4H-SiC, Be substituting for Si next to vanadium substituting for Si, 4H polytype, charge -2, spin 1/2, on the hexagonal site of Si and the quasi-cubic site of Si, about Cs symmetry
functional: hybrid DFT (HSE06)
net spin on all the Be atoms: -0.01 electrons
net spin on all the C atoms: -0.10 electrons
net spin on all the Si atoms: 0.05 electrons
net spin on all the V atoms: 1.05 electrons